First-principles data

TaN (P-6m2), dissolved Cd, rich limits set by the pure elements or spontaneous vacancies, ignoring other compounds
functional: r2SCAN
remark: this method missed its lab check; a structure wasn't relaxed in its final electronic state
equilibrium activation energy Q for diffusion via Ta vacancies in the Ta-rich limit, measured from its lowest-energy site: 6.59 eV
Q (V_Ta mechanism, equilibrium, N-rich, from the most stable site): 3.94 eV